formula	symmetry	case	theory	result
As2S2Se	P21/c	arsenic vacancy, Wyckoff 4e, x = 0.29, y = 0.67, z = 0.98	HSE06	(+/−) thermodynamic transition level above the valence band edge 0.90 eV; (+/−) thermodynamic transition level below the conduction band edge 0.89 eV; (−/3−) thermodynamic transition level above the valence band edge 1.73 eV; (−/3−) thermodynamic transition level below the conduction band edge 0.06 eV
Br4Li2Mg	Cmmm	interstitial bromine	r2SCAN with HSE06 band edges	(+/0) thermodynamic transition level above the valence band edge 2.33 eV; (+/0) thermodynamic transition level below the conduction band edge 3.47 eV; (0/−) thermodynamic transition level above the valence band edge 3.05 eV; (0/−) thermodynamic transition level below the conduction band edge 2.76 eV